S5 Se5 Sn3 Zr2 (P3m1, trigonal), point defect Cl<sub>S</sub> (site 3 of 5), 1 out of 15 | r2SCAN+D3(BJ) | unit-cell parameter a 3.740 Å | c-axis length 30.32 Å | avg. dopant–NN distance (3 neighbors) 2.757 Å | ΔV<sub>atom</sub>/V<sub>atom</sub> 0.069 %
Bi3 Mn2 (R-3c, rhombohedral) | DFT-HSE06 | calculated electronic band gap 0.00 eV
YScAs (P4/nmm) | MS-PBEl (remark: doubtful: it includes the strain energy of another functional's geometry) | E<sub>form</sub> -1.08 eV per atom
As1 In3 S1 Se2 (Pmn2<sub>1</sub>, orthorhombic), point defect Si<sub>As</sub>, 1 out of 4 | DFT-PBEsol | energy of substitution 1.27 eV
Sr1 Tl3, (111)-oriented slab, ≈8 Å thick, Sr → La substitution at the outermost Sr sites | OFR2 | workfunction 3.40 eV
Pb4 S3 Se2 Sn1 (Imm2, orthorhombic), point defect Bi<sub>Pb</sub> (site 4 of 4), 1 out of 12 | DFT-r2SCAN | calculated widest DOS gap near the Fermi level E<sub>F</sub> 0.303 eV | calculated electronic gap between occupied and empty levels 0.000 eV
Ag1 Al1 Ga5 Sr1 (P4mm, tetragonal) | r2SCAN+SOC | cell volume per atom 20.4 Å³ per atom
Hf1 Mn4 Sc1 (F-43m, cubic) | PBEsol+DMFT | largest screened d-shell local moment in the paramagnetic phase 0.714 Bohr magnetons | maximum equal-time d-shell moment 2.149 Bohr magnetons
Cu2SiSe4 (I-42m), (101) surface, 4.7 Å film | DFT-r2SCAN | mean nearest-neighbour distance 2.271 Å | height difference between the highest and lowest nuclei in the film 3.724 Å | separation of the closest pair of atoms 2.247 Å
Heusler TaCo<sub>2</sub>Al, point defect Ni<sub>Al</sub>, 1 out of 8 | r2SCAN+rVV10 (remark: doubtful) | density of states within about 0.4 eV of the Fermi energy 0.352 states/eV per atom | spin polarization near E<sub>F</sub> 67.70 % | net magnetic moment of the simulation cell (spin only) 13 Bohr magnetons | maximum atom-resolved spin moment 1.068 Bohr magnetons
FeCoPt2 (I4/mmm) | DFT-HSE06 | net spin moment 1.58 μB/atom
Pd2Al (Pnma), (001) surface, 11.7 Å film | DFT-r2SCAN | density of states within about 0.2 eV of the Fermi energy 0.395 states/eV per atom